Calculated properties

compound  system  theory  remark  result
IrCl(CO)3 adsorbed on Ir(111) precovered with 5.8 NH per nm²  1.03 nm² cell  RPBE//rev-vdW-DF2  the same calculation in rev-vdW-DF2 missed its lab check on clean surfaces; a bond is so stretched that an adsorbate may be little more than its pieces; the layer rearranges into a higher form than its reference, and a lower one may exist  chemisorption or physisorption energy (negative if bound) -0.94 eV
Ru(C6H6)(chd) adsorbed on Ru(0001) precovered with 7.5 CO per nm²  1.59 nm² cell, chd: 1,3-cyclohexadiene  RPBE//rev-vdW-DF2  the same calculation in rev-vdW-DF2 missed its lab check on clean surfaces  chemisorption or physisorption energy (negative if bound) 1.35 eV; E_ads − E_ads(clean surface), positive if weaker 1.15 eV